DFT results

| crystal | system | theory | remark | isotropic ²⁷Al HFCC [MHz] | axial part b of the aluminum-27 hyperfine interaction (A∥ = A_iso + 2b) [MHz] |
|---|---|---|---|---|---|
| wurtzite aluminum nitride | Hf_{Al}–Va_{Al}, charge +1, spin 3/2, about Cs symmetry, nucleus: Al with 4 N at 1.87 to 1.88 Å, 1.88 Å from the atom with the most spin, mean of 2 alike | HSE06 | the ground state is unsure; the isotropic part lacks core polarization | -9.72 | 0.36 |